Simulation summary

Calculations on a (010)-oriented surface of CaIrO3 (calcium iridate) (Pnma) (sites: 1) with RPA, on RPBE's structures yield a CH3 adsorption energy (RPA) of 0.01 eV.